Crystal  Symmetry  Case  Functional  Electronic density of states near the Fermi level (within about 0.2 eV) [states/eV per atom]
rock-salt ScN  Fm-3m  -  PBEsol  0.028
(100) GaSb surface  I-4m2  8.2 Å thick layer  LDA  0.436
(001) epsilon-Ti<sub>2</sub>N surface  -  6.0 Å thick layer  r2SCAN  0.959
(10-10) Au<sub>5</sub>CuSn<sub>6</sub> surface  P-3m1  11.2 Å thick layer  PBEsol  0.498